copper niobium oxide CuNb2O6 [P-1, #2]
functional: HLE16
remark: not the ground state
largest local spin magnetic moment μ_spin: 0.499 μB